Calculated properties

Q: What does r²SCAN+rVV10 give for Fr2RbTlBr6 [Fm-3m]?
A: The me* is 0.47 m_e.

Q: What does r2SCAN give for GdO2 [C2/m]?
A: The me* is 1.70 m_e.